Simulation summary

r2SCAN+SOC gives a (1 1 0)-oriented surface of Hf-Pd-Ag compound HfPd$_{2}$Ag (P4/mmm, no. 123) (9.6 Å thick) an electronic DOS in a window of about ±0.2 eV centered on the Fermi energy of 0.405 states/eV per atom.
AM05 predicts that the neutral point defect V$_{\mathrm{Ag}}$ (site 2 of 4) in Ag-Cu compound Ag$_{5}$Cu$_{3}$ (Cm, no. 8) (supercell size: 32 atoms, chemical potential limit: Cu-rich) (remark: doubtful: it includes the strain energy of another functional's geometry) has a formation energy of 1.72 eV.
DFT-PBEsol predicts that the (110) surface of GdNbO4 (C2/c) (14.4 Å film) has a net magnetization of 1.17 μB/atom.
PBEsol+DMFT gives the neutral point defect V$_{\mathrm{Ge}}$ in calcium rhodium gallium germanide Ca$_{3}$RhGa$_{3}$Ge$_{2}$ (P$\bar{6}$2m, no. 189) (27-atom host supercell) a highest long-lived on-site d-electron moment in the paramagnetic (PM) phase of 0.018 μ_B and a largest instantaneous d-shell magnetic moment of 1.108 μ_B.